Simulation summary

monoclinic SrRuCdH6 in No. 8 was studied in PET-OMAD-S+D3(BJ) (machine-learned potential), where its frequency of the lowest Γ-point optical mode (negative values denote imaginary frequencies) equals 131.0 cm⁻¹.
cubic TaRuRhGa in No. 216 was studied in DFT (LDA), where its frequency of the lowest Γ-point optical mode (negative values denote imaginary frequencies) equals 155.0 cm⁻¹.
Within MACE-MPA-0 (machine-learned potential), hexagonal Ru5Ni in No. 187 is found to have a frequency of the lowest Γ-point optical mode (negative values denote imaginary frequencies) of 81.60 cm⁻¹.
Within PBEsol+D3(BJ), monoclinic ordered AuAlSe1.5S0.5 in No. 6 (remark: doubtful: it relaxed to a cell whose proportions differ from the given one's by over 8%) is found to have a frequency of the lowest Γ-point optical mode (negative values denote imaginary frequencies) of 42.23 cm⁻¹.
Within DFT-PBEsol, RhZnAl4 in I41/amd is found to have a frequency of the lowest Γ-point optical mode (negative values denote imaginary frequencies) of 119.1 cm⁻¹, a basal-plane ρ_e-ph at 300 K of 10.14 μΩ cm, a phonon-limited electrical resistivity ρ_c at 300 K of 10.04 μΩ cm, an electron-phonon interaction constant lambda of 0.387 and an electronic mean free path ℓ at 300 K of 10.98 nm.
Within PET-OMat-S (machine-learned potential), hexagonal CdSe ((10-10) in-plane biaxial strain of +2%, no out-of-plane cell relaxation) is found to have a frequency of the lowest Γ-point optical mode (negative values denote imaginary frequencies) of 38.70 cm⁻¹.
Within PET-OMat-S (machine-learned potential), Heusler MnCo2Si in No. 225 ((001) in-plane biaxial strain of -0.5%) is found to have a frequency of the lowest Γ-point optical mode (negative values denote imaginary frequencies) of 238.9 cm⁻¹.
Within PET-OMAD-S (machine-learned potential), tetragonal Ti3Mo3C4N2 in No. 99 is found to have a frequency of the lowest Γ-point optical mode (negative values denote imaginary frequencies) of 90.02 cm⁻¹.
elpasolite Cs2NaYF6 was studied in DFT-PBEsol, where its frequency of the lowest Γ-point optical mode (negative values denote imaginary frequencies) equals 60.97 cm⁻¹, its average lattice thermal conductivity at 300 K equals 0.767 W/mK and its average κ_L at 300 K (isotopically pure) equals 0.767 W/mK.
cubic ScNi4Cu in No. 216 (pressure: 2 GPa) was studied in DFT-r2SCAN, where its frequency of the lowest Γ-point optical mode (negative values denote imaginary frequencies) equals 124.5 cm⁻¹.
Within DFT-PBEsol, tetragonal CoMn2Ni in No. 123 (remark: not the ground state) is found to have a frequency of the lowest Γ-point optical mode (negative values denote imaginary frequencies) of 195.2 cm⁻¹.
tetragonal BaCu2O2 in No. 141 (pressure: 9 GPa) was studied in DFT-PBEsol, where its frequency of the lowest Γ-point optical mode (negative values denote imaginary frequencies) equals 28.62 cm⁻¹.